Calculated properties

Compound  Space group  System  Theory  Remark  Result
intermediate of the gas-phase protolysis Pt(CH3)2CpCl + HCl → Pt(CH3)CpCl2 + CH4  -  on the singlet surface, old Pt-C bond retained and new H-C bond formed, other reacting bonds absent  PW6B95-D3(BJ)//ωB97X-D3(BJ)  not checked against measurements  relative enthalpy at 298 K (vs. separated reactants) 130.0 kJ/mol
HfZrO4  Pc  W on Hf's site next to a vacancy of O, polar orthorhombic phase, Hf and Zr in alternate (001) planes, charge +1, spin 1/2, on the O site with 2 Hf and 2 Zr at a mean 2.19 Å, about C1 symmetry, nucleus: Zr with 6 O at 2.03 to 2.34 Å, 3.35 Å from the atom with the most spin  DD-PBE0 on HSE06 geometries  not checked against measurements; the sign means little, as η is near 1  e²qQ/h (⁹¹Zr) -28.2 MHz
bare CoSi2(111), ending in a Si-Co-Si trilayer  -  ordered monolayer of the thiol C18H38S (R-SH → RS* + ½ H2, R = octadecyl), grafting density 3.28 molecules/nm², 2 per simulation cell  rev-vdW-DF2  this kind of calculation missed its lab check; such changes were mostly too negative  Φ_coated − Φ_uncoated -1.59 eV
adsorbed platinum cluster of 6 atoms on single-layer MoSe2  -  unreacted with the surface  PBEsol  the same calculation in r2SCAN+rVV10 missed its lab check; the program warned about an electronic state  flat-lying to heaped or upright conversion energy -1.05 eV
Mo2N (fcc metal with ordered N in half of its octahedral holes)(001) / fcc Rh(111) junction  -  bottom-to-top order, 5:15 surface-cell match, maximum strain 1.9%, 4° twist between close-packed rows of successive crystals  r²SCAN  this method missed its lab check; an idealized interface; it has moments that may be an artifact  Wad (Rh on Mo2N) 3.51 J/m²
surface formed when 12.5 F atoms per nm² are added to clean Ge(100) with p(2×2) dimer buckling  -  recoil ejection of F from the surface, 1.28 nm² slab at 0 K, outermost F launched along the outward normal, 1 bond to substrate Ge  r2SCAN molecular dynamics  this method missed its lab check on differences between elements' cohesive energies  recoil energy threshold 5.30 eV; threshold recoil energy divided by the unrelaxed removal energy 1.08
monoclinic hafnium(IV) oxide  No. 14  Nb_{Hf}-Sr_{Hf} complex, charge -2, spin 1/2, about C1 symmetry, nucleus: O with 3 Hf at 2.06 to 2.31 Å and 1 Nb at 2.32 Å, 2.32 Å from the atom with the most spin  r2SCAN on HSE06 geometries  -  spin-up minus spin-down electron count in the atom's Voronoi cell 0.028 electrons
Si(111) with a monolayer of H (one on each outermost Si atom)  -  etch step (*Si)SiI3 + HI(g) → *SiH + SiI4(g) (HI breaking the last Si-Si back bond; once the site has reacted with 2 HI), in-plane cell area of 1.15 nm²  r2SCAN+rVV10  other bonds change too  ZPE correction to Ea (adsorbed state → TS) -0.03 eV; zero-point energy correction to the TS energy with respect to the isolated reactants -0.02 eV
an adatom of Co on free-standing monolayer 1T-SnS2  -  -  HSE06  at one charge the adatom has sunk in, nearly as a split interstitial; the defect holds the carrier little better than the perfect sheet does; a charge is only barely stable; such values missed their lab check  E(+2/+1) - E_VBM 0.18 eV; E_CBM - E(+2/+1) 2.34 eV; absolute (+2/+1) transition level (vacuum level = 0) -7.26 eV
single oxygen vacancy with an added NH unit near the amorphous Al2O3/amorphous InGaZnO4 heterointerface  -  distance from interface 1 into the amorphous InGaZnO4: 1.5 Å  r²SCAN  one site in one model; the passivant doesn't stay bonded at the defect; this method missed its lab check  r(O-H) at charge +6 0.970 Å; harmonic O–H stretching wavenumber in charge state +6 3688 1/cm; anharmonic ν(O-H), q = +6 3516 1/cm; harmonic O-D bond-stretching wavenumber, charge state q = +6 2685 1/cm; anharmonic O-deuterium stretching vibrational frequency in the +6 charge state 2593 1/cm
β-Ga2O3  C2/m  Fe on Ga's site, charge -1, spin 2, on the Ga site with 6 O at a mean 2.00 Å, about Cs symmetry, nucleus: Ga with 4 O at 1.81 to 1.87 Å, 3.34 Å from the atom with the most spin, mean of 2 alike  PBEsol on HSE06 geometries  the isotropic part lacks core polarization  isotropic hf interaction constant a of ⁶⁹Ga 8.71 MHz; b(⁶⁹Ga) (axial hf term, A∥ = a + 2b) 0.73 MHz
Ga_i point defect near the interface of a-HfO2 on a-InGaZn4O7  -  0.1 Å into the amorphous HfO2 from interface 2, bonded to 5 O at charge +3, bonded to 5 O at charge +1, Fermi level at the VBM of amorphous InGaZn4O7, against α-Ga  HSE06  one site in one model; a hybrid's energy for a metal is a doubtful reference; not checked against measurements  defect formation energy in charge state +3 -8.95 eV; defect formation energy in charge state +2 -4.83 eV; defect formation energy in charge state +1 -2.72 eV
nitrided SiO2/Si0.75Ge0.25(110) (strained to Si) interfacial N dangling bond backed by two Si  -  0.3 Å into the amorphous SiO2 from interface 2, total charge 0, reaction: N-H → bare N + H on a nearby anion  RPBE + transition-state theory with a kT/h prefactor  one path at one site in one model; not checked against measurements  log10(kf/s⁻¹) with zero-point energy correction at 125 °C -13.0; log10(kf/s⁻¹) with zero-point energy correction at 400 °C -2.2
initially clean Rh(100) after adsorption of 27.9 H atoms per nm²  -  reaction H(g) → H(surface), cell area 1.15 nm²  r2SCAN+rVV10  this method missed its lab check; its electronic state is in doubt; r2SCAN+rVV10's magnetism here may be an artefact  mean differential reaction energy over the range from zero to this coverage -2.81 eV
O substituted for the threefold-coordinated N of a dangling bond backed by three Ga, near the interface of Si3N4 with the polar faces of Al0.25Ga0.75N  -  N-face Al0.25Ga0.75N(000-1)/Si3N4, interface no. 2, 1.0 Å on the Al0.25Ga0.75N side  r²SCAN  one site in one model; not checked against measurements  passivation reaction energy (exothermic negative), exchanging atoms with O2 and N2 gas molecules, Fermi level at mid-gap of Al0.25Ga0.75N -3.83 eV
chlorinated (0001) face of α-phase Al2O3 with surface densities of 5.1 nm⁻² for terminal Cl and 5.1 nm⁻² for μ-OH  -  etch step *AlCl + HCl(g) → *AlCl-Cl + H (on 1 O) (HCl splitting its H-Cl bond), in-plane cell area of 1.37 nm²  transition-state theory on r2SCAN+rVV10  not checked against measurements; a lower path may exist  log10 of the forward rate per vacant site (s⁻¹) from the gas at a reactant partial pressure of 1 Torr and 25 °C -6.3; log10 of the forward rate per vacant site (s⁻¹) from the gas at a reactant partial pressure of 1 Torr and 250 °C -2.8; log10 of the forward rate per vacant site (s⁻¹) from the gas at a reactant partial pressure of 1 Torr and 600 °C -0.8; log10 of the elementary-step rate constant in s⁻¹ from the adsorbed state at T = 25 °C 0.9; log10 of the elementary-step rate constant in s⁻¹ from the adsorbed state at T = 250 °C 5.6
initially bare Au(100), after adsorbing 5.9 Cl per nm²  -  removal of one surface atom as AuCl3(g), 1.34 nm² cell  r2SCAN+rVV10  not checked against measurements; an upper bound  energy cost of removal at the easiest site found, with any ligands abstracted from the surface 4.96 eV
gaseous Se(iPr)2  -  name: diisopropylselenium  binary-encounter-Bethe (BEB) theory on G0W0 levels//ωB97X-D3(BJ)  not checked against measurements  total electron ionization cross section at 70 eV 22.8 Å²; total electron ionization cross section at 100 eV 21.7 Å²; total electron ionization cross section at 200 eV 16.7 Å²; total electron ionization cross section at 500 eV 9.59 Å²; total electron ionization cross section at 1000 eV 5.75 Å²
bare Pd(111)  -  Si atom (in C3H9Si; bonded to 3 C, and to Pd of the surface) of reacted SiHMe3 (split into C3H9Si (on Pd) and H (on Pd)), coverage 0.95 per nm²  RPBE ΔSCF on r2SCAN+rVV10 geometries  its lab check passed, but had no case like this; other products may be lower  Si 2p3/2 BE (vs. EF, one-point calibration to experiment) 99.20 eV
a-In-Zn-O (cation ratio In:Zn = 1:2)  -  O atom (bonded to 1 In and 3 Zn; to 1 In and 4 Zn without the defect; 3.58 Å from the defect) at an O vacancy (charge +2; the missing O was bonded to 4 Zn; nearest metals Zn at 2.0 Å, Zn at 2.4 Å, Zn at 2.8 Å, Zn at 2.8 Å and Zn at 3.1 Å)  r²SCAN  not checked against measurements; a learned potential made the glass; includes a lasting rearrangement of the glass; without the cell's charged background, about 0.2 eV higher per unit of positive charge; with the core hole its sign may differ  O 1s XPS binding energy shift (initial-state approximation) referenced to the mean of all O sites in the defect-free film -0.17 eV; initial-state O 1s core-level binding energy shift relative to the same atom in the defect-free structure -0.30 eV
thermal ALD of Ir on Ir(111) using Ir(C2H4)2(acac) and SiH4  -  doses: 10 Pa for 2 s then 100 Pa for 10 s, with 5 s purges, acac: acetylacetonate  a mean-field microkinetic model on RPBE//rev-vdW-DF2 (worse than guessing on published processes)  this model missed its lab check; the model has no sink for the precursor's carbon, so any that stays limits growth; no growth of Ir, with solid Si favoured; that may be false, as this functional puts deposition too far uphill  net Ir deposition per ALD cycle at 200 °C 0.00 atoms/nm²
reaction Al(N(CH3)2)3* → Al(N(CH3)2)2* + N(CH3)2* on Al-terminated RuAl(100) precovered with 2.5 (Cp) per nm²  -  A = 1.61 nm²  RPBE//rev-vdW-DF2  any barrier to entering the layer is left out; the top lies below the separated reactants or products  TS energy vs. gas-phase reactant 2.22 eV
a-In–Ga–Zn–O with cation ratio In:Ga:Zn = 1:2:1  -  In atom (bonded to 6 O; 3.84 Å from the defect) at an O vacancy holding one H (charge +1; as H on metal; the missing O was bonded to 1 In and 2 Zn; nearest metals Zn at 1.9 Å, In at 1.9 Å, Zn at 1.9 Å, Ga at 3.5 Å and Ga at 3.7 Å)  HSE06 on r2SCAN geometries  such values missed their lab check, which had only other elements; a learned potential made the glass; includes a lasting rearrangement of the glass  ¹¹⁵In NQCC (C_Q) -91 MHz
a-In–Ga–Zn–O with cation ratio In:Ga:Zn = 2:1:3  -  Zn atom (bonded to 5 O at 1.99 to 2.22 Å), quenched structure 3, no defects  LAK on r2SCAN geometries  such values missed their lab check; a learned potential made the glass  C_Q (e²qQ/h) of ⁶⁷Zn 10.2 MHz
Q³ α-cristobalite SiO2(101) surface (4.9 SiOH nm⁻²)  -  band of the rock of CH2 bonded to two C (the lower in wavenumber of 2 such; one mode per cell) at the reacting site after the step O-H* + Ir(MeCp)(chd) → O-Ir(chd)* + MeCpH (chd = 1,3-cyclohexadiene), simulation cell of 1.6 nm²  r2SCAN+rVV10  not checked against measurements; the product may have lower forms  integrated IR absorption intensity per cell, polarised along the surface normal 1.1 km/mol
BH3 adsorbed on a (110) molybdenum surface already carrying 2.3 acetylacetonate groups per square nanometer  -  1.75 nm² cell, acac: acetylacetonate  RPBE//rev-vdW-DF2  the same calculation in rev-vdW-DF2 missed its lab check on clean surfaces; the layer has a lower arrangement that the search missed; the clean surface's cell may differ in width  change in adsorption energy relative to the clean surface (positive = weaker binding) 0.24 eV
aluminium nitride  No. 186  Al-site Mg at a full basal ⟨a⟩ screw dislocation, Burgers vector 1/3⟨11-20⟩, line along ⟨11-20⟩, core structure: shuffle set, in the middle of a six-membered ring, one defect per 12.4 Å of line  HSE06 on r2SCAN geometries  the same calculation in r2SCAN missed its lab check in Si  dislocation binding energy of the defect with charge -1, positive if attractive 0.91 eV; dislocation binding energy of the defect with charge 0, positive if attractive 1.46 eV
second intermediate in the aqueous cleavage of the Si-C bond of Si(OH)2F-CH2SiH3 (a cluster model of SiC or SiCO) by NH2O⁻  -  3 further explicit waters, etchant at 1 mol/L, associative path; at this point: adduct  ωB97M-V/SMD//B3LYP-D4  -  WBI(Si–C_leaving) 0.66; partial charge on the central Si from IAO population analysis 1.75 e; IAO charge on the leaving C -1.10 e
MgZn7Se8  F-43m  Sn on Zn's site, an ordered alloy, on the 4b site with 4 Se neighbours at a mean 2.47 Å  r²SCAN  -  d_min(Sn–Se), q = +2 2.55 Å; Sn displacement from the ideal lattice site, charge state +2 0.02 Å
amorphous In-Ga-Zn oxide (In:Ga:Zn = 5:1:3)  -  12 O atoms (those within 4 Å of the defect) at an O vacancy holding one H (charge +1; as H on metal; the missing O was bonded to 2 In and 2 Zn; nearest metals Zn at 1.8 Å, In at 2.2 Å, In at 2.2 Å, Zn at 2.9 Å and Zn at 3.5 Å)  r²SCAN  not checked against measurements; a learned potential made the glass; without the cell's charged background, about 0.2 eV higher per unit of positive charge  average initial-state O 1s core-level binding energy shift relative to the same atoms in the defect-free structure 0.09 eV
Ru on Ti's site in amorphous TiSi  -  mean over sites  RPBE on r2SCAN geometries  not checked against measurements; a learned potential made the glass; some hops differ from the host atom's; sites were chosen for an easy hop of the host's atom  vacancy binding energy, Eb, with a neighbouring Ti vacancy (positive if attractive) -0.33 eV; Q − Q_self for the vacancy hop, with Ti as the self-diffusing atom (barrier difference less binding) 0.23 eV
protonolysis reaction TiBr3Cl(g) + HCl(g) → TiBr2Cl2(g) + HBr(g)  -  -  PBE0-D3(BJ)//ωB97X-D3(BJ)  the same calculation in ωB97M-V missed its lab check on transition metals' reaction enthalpies  enthalpy of reaction at 298 K 1.4 kJ/mol